{"compound": "PrTl3S3", "space_group": "P2_1/m", "method": "HSE06", "remark": "4f levels left out", "calculated bandgap energy [eV]": 1.8}
{"compound": "SnFeK2Cl6", "space_group": "P-1", "method": "HSE06", "calculated bandgap energy [eV]": 3.5}
{"compound": "MnN2H4SO4", "space_group": "Pccn", "method": "HSE06", "calculated bandgap energy [eV]": 5.3}
{"compound": "Bi6Y5Ba", "space_group": "C2/m", "method": "r2SCAN+rVV10", "calculated bandgap energy [eV]": 0.0}
{"compound": "NpAuCl6", "space_group": "P-1", "method": "HSE06", "calculated bandgap energy [eV]": 1.9}
{"compound": "DyNiSn", "space_group": "Pnma", "method": "r²SCAN", "remark": "4f levels left out", "calculated bandgap energy [eV]": 0.0}
{"compound": "Sr2InSnN", "space_group": "P21/m", "method": "HSE06", "calculated bandgap energy [eV]": 0.2}
{"compound": "Sr2CoSe3O9", "space_group": "P-1", "method": "HSE06", "calculated bandgap energy [eV]": 4.6}
{"compound": "ThRaP2", "space_group": "R-3m", "method": "r2SCAN+rVV10", "calculated bandgap energy [eV]": 0.6}
{"compound": "Pd3Ni3Se8", "space_group": "R-3m", "method": "HSE06", "calculated bandgap energy [eV]": 0.0}
{"compound": "CsSbP2O8", "space_group": "R-3", "method": "HSE06", "calculated bandgap energy [eV]": 5.2}
{"compound": "Tl2RbCs3F9", "space_group": "P-3m1", "method": "r²SCAN", "calculated bandgap energy [eV]": 0.0}
{"compound": "Na2RbCsBr4", "space_group": "P2/m", "method": "r2SCAN+rVV10", "calculated bandgap energy [eV]": 4.6}
{"compound": "Ba4CaMn2MoO12", "space_group": "R3m", "method": "HSE06", "calculated bandgap energy [eV]": 3.3}
{"compound": "AlLiB2O5", "space_group": "C2/c", "method": "HSE06", "calculated bandgap energy [eV]": 7.2}
{"compound": "Pb3Rb2Cl8", "space_group": "C2/m", "method": "HSE06", "calculated bandgap energy [eV]": 4.4}